First-principles data

DFT (PBEsol) predicts that CoNiAl2 (P2/m) has a shortest distance from Al to its first shell of neighbours of 2.479 Å and a longest distance from Al to its first shell of neighbours of 2.695 Å.
PBE+D3(BJ) predicts that Al3B5N4P4 (Cm) has a shortest distance from Al to its first shell of neighbours of 1.888 Å and a longest distance from Al to its first shell of neighbours of 2.391 Å.
DFT (PBE) gives AlBN2 (#8) a shortest distance from Al to its first shell of neighbours of 1.868 Å and a longest distance from Al to its first shell of neighbours of 2.138 Å.
DFT (PBEsol) gives Y6ScAlN8 (C2/m) a shortest distance from Al to its first shell of neighbours of 2.228 Å and a longest distance from Al to its first shell of neighbours of 2.303 Å.
DFT (PBE) predicts that NbTaAl6 (#12) has a shortest distance from Al to its first shell of neighbours of 2.723 Å and a longest distance from Al to its first shell of neighbours of 2.892 Å.
DFT (PBEsol) gives AuAl2Bi2 (#15) a shortest distance from Al to its first shell of neighbours of 2.558 Å and a longest distance from Al to its first shell of neighbours of 2.598 Å.
DFT (PBEsol) predicts that Ga3AlSbPAs2 (#6) has a shortest distance from Al to its first shell of neighbours of 2.395 Å and a longest distance from Al to its first shell of neighbours of 2.490 Å.
DFT (PBE) gives Zn2InAl3O8 (#8) a shortest distance from Al to its first shell of neighbours of 1.827 Å and a longest distance from Al to its first shell of neighbours of 2.042 Å.
DFT (PBE) gives Ga3AlP2As2 (Cm) a shortest distance from Al to its first shell of neighbours of 2.388 Å and a longest distance from Al to its first shell of neighbours of 2.480 Å.
DFT (r2SCAN) gives Ru4Cu3Al3 (#12) a shortest distance from Al to its first shell of neighbours of 2.521 Å and a longest distance from Al to its first shell of neighbours of 3.094 Å.